Sc6Ru8Ir8Si7 (Fm-3m, #225), (1 0 0) surface
functional: r2SCAN meta-GGA
E_surf: 2.1 J/m2

SrV4N4 (I4/m, #87), (1 3 0) surface
functional: r2SCAN meta-GGA
E_surf: 1.5 J/m2

NaFeO2 (Fdd2), (110) surface
functional: r2SCAN meta-GGA
E_surf: 0.8 J/m2

LiCdBi (Pnma, #62), (2 1 0) surface
functional: r2SCAN+D4
E_surf: 0.4 J/m2